DFT results

Task: estimate the PBE+D3(BJ) result for CdSnS3 [R3m] (-3% uniaxial strain along [1-100]).
Answer: density of states within about 0.2 eV of the Fermi level 0.254 states/eV per atom, energy relative to the unstrained cell 3.368 meV/atom and uniaxial stress, positive in tension -1.714 GPa

Q: What does PBEsol give for ordered Ge0.375Si0.625 [P3m1]?
A: The lattice constant a is 3.883 Å, the lattice constant c is 12.83 Å, the density is 3.551 g/cm³ and the mean distance to the nearest neighbour is 2.380 Å.

Q: What does WC give for half-Heusler ZrCoBi (under uniaxial strain of -0.75% in the [110] direction)?
A: The computed smallest direct gap is 1.720 eV.

Task: estimate the PBE result for Mn3 Si1 Ti2 [P6_3/mmc].
Answer: lattice constant a 4.765 Å and lattice constant c 7.794 Å